Simulation summary

According to PBEsol, tetragonal CuRh2Zn in I-4m2 (with the lattice vectors of IrRh2Zn) (remark: doubtful) has a Drude plasma energy ħω_p averaged over directions of 3.462 eV and a basal-plane Drude plasma energy ħω_p of 3.638 eV.
According to LDA, 1T-zirconium ditelluride in P-3m1 has an electronic density of states near the Fermi level (within about 0.4 eV) of 0.315 states/eV per atom.
At the BEEF-vdW level, monoclinic HfZrCo2Cd in C2 shows an atomic volume of 17.1 A^3/atom.
According to PET-OMat-S (machine-learned potential), orthorhombic Hf2TiN in Immm (remark: without LO-TO splitting) has a highest Γ-point phonon frequency of 614 cm-1.
At the PET-MAD-S 1.6 (machine-learned potential) level, In4AlP4Sb in R3m shows a G_VRH of 27.94 GPa, a Young's modulus E in the Hill approximation of 72.83 GPa, a stiffness matrix element C11 of 102.2 GPa, a stiffness matrix element C12 of 42.46 GPa, a stiffness matrix element C13 of 37.19 GPa and a stiffness matrix element C33 of 118.2 GPa.
At the PET-OMAD-S (machine-learned potential) level, trigonal YAgSe2 in P3m1 shows a formation enthalpy of -1.20 eV per atom.
At the HSE03+SOC level, tetragonal VWGe2Si2 in P4mm shows an electronic density of states near the Fermi level (within about 0.2 eV) of 0.269 states/eV per atom.
At the PBEsol level, monoclinic ordered Ni4Sn0.5Ge0.5 in C2/m (with the lattice vectors of Pd8SnGe) shows a minimum optical phonon frequency ω_min at the Γ point (imaginary modes negative) of 36.31 cm-1.
According to PBEsol, Ca2NiP in Amm2 has a Poisson's ratio (Hill) of 0.281, an aggregate compressional wave velocity V_P of 5.300 km s⁻¹, a transverse sound velocity v_t of the polycrystalline aggregate of 2.926 km s⁻¹ and a Θ_D (elastic) of 351.5 K.
At the PBEsol level, orthorhombic W2Nb in Cmcm shows an atomic volume of 16.2 A^3/atom.
According to vdW-DF, tetragonal Pt5SnSi in P4/mmm has a formation enthalpy of -0.44 eV per atom.
At the PET-OMat-S (machine-learned potential) level, triclinic BeZnSi2Sb3P in P1 shows a transverse sound velocity v_t of the polycrystalline aggregate of 2.902 km s⁻¹ and a Θ_D (elastic) of 331.5 K.
According to PBEsol, cubic ordered WGe0.5Si0.5 in Fm-3m has a formation enthalpy of 0.21 eV per atom.
At the MACE-MPA-0 (machine-learned potential) level, tetragonal TaNi4 in I4/m shows a minimum optical phonon frequency ω_min at the Γ point (imaginary modes negative) of 131.6 cm-1.
According to PBEsol, orthorhombic Al3NP2 in Imm2 (external pressure of 20 GPa) has a minimum optical phonon frequency ω_min at the Γ point (imaginary modes negative) of 98.41 cm-1.
At the r2SCAN level, orthorhombic Ag2CuSn in Imm2 shows an electronic density of states near the Fermi level (within about 0.2 eV) of 0.242 states/eV per atom, an avg. Fermi velocity v_F of 9.681 10⁵ m/s, a Drude plasma energy ħω_p averaged over directions of 6.675 eV and a directionally averaged resistivity–mean free path product of 12.73 10⁻¹⁶ Ω m².
At the LDA level, monoclinic YScGe2 in Pm shows an electronic density of states near the Fermi level (within about 0.4 eV) of 0.544 states/eV per atom.
At the HSE06 level, B33 NiTi in Cmcm ((001) biaxial strain, ε = -1%) (remark: without LO-TO splitting) shows a highest Γ-point phonon frequency of 265 cm-1.
At the PBEsol level, tetragonal Sc2TiZn in P4/mmm (remark: without LO-TO splitting) shows a highest Γ-point phonon frequency of 229 cm-1.
At the PBEsol level, ScAl2N3 in I-4m2 (+2% uniaxial strain along [001]) shows a calculated band-gap energy of 2.36 eV.
According to PBEsol, cubic KSrRhH6 in F-43m has an electron effective mass m* of 0.59 m_e.
According to HSE06, trigonal Si2CGe in P3m1 has an electronic density of states near the Fermi level (within about 0.2 eV) of 0.144 states/eV per atom.
At the PET-OMAD-S (machine-learned potential) level, monoclinic Ga3Al2AsN2P2 in Cm shows an atomic volume of 16.3 A^3/atom.
At the B1WC level, orthorhombic HfSnO4 in Cmmm (periodic 1/1 multilayer) shows a calculated band-gap energy of 3.84 eV.